First-principles data

According to r²SCAN, LiLa2LuSi2O8F2 (P21) has a B0 of 109 GPa.